DFT results

Compound; Space group; Case; Theory; Minimum optical phonon frequency ω_min at the Γ point (imaginary modes negative) [cm⁻¹]
SnNi; P63/mmc; in the AuSn lattice; r2SCAN meta-GGA; 45.94